With HSE06, we obtain for BaCu2O2 (I4_1/amd) (at the lattice parameters of SrCu2O2) (remark: doubtful: two programs disagree under PBEsol) a calculated VBM–CBM gap of 2.59 eV.
Calculations on Nb5NiPtTi (Pmm2) (under biaxial strain of -1.5% in the (100) plane) with HISS+SOC yield a calculated VBM–CBM gap of 0.00 eV.
With rVV10, we obtain for C14H16Cl2N2O6 (P-1) (pressure: 8 GPa) (remark: doubtful) an electron band mass of 5.26 mₑ.
Calculations on a sheet of Hf3TiS8 (-1.5% biaxial strain in its plane) with PBEsol yield a ΔE vs. the undeformed cell of 5.198 meV/atom and a mean in-plane stress (σ_xx + σ_yy)/2 (negative in compression) of -1.581 N/m.
With LDA, we obtain for AgAlCuMn (F-43m) (under biaxial strain of -2% in the (001) plane) a net spin moment of 0.88 μB/atom.
With PBEsol, we obtain for Hg2S2Te3Zn3 (R3m) a formation energy per atom of -0.32 eV atom⁻¹.
Calculations on Hf5Pd (Cmmm) (+1% uniaxial strain along [100]) with PBEsol yield a volume per atom of 20.0 Å³/atom.
With r2SCAN, we obtain for AgAu7CuSn2 (Cm) (uniaxial strain ε = -2.25% along [100]) a calculated VBM–CBM gap of 0.00 eV.